Compound & Symmetry & System & Method & Ionization potential [eV] \\
\hline
(001)-oriented hafnium oxide surface & No. 61 & 15.3 Å thick film & DFT-PBEsol & 7.13 \\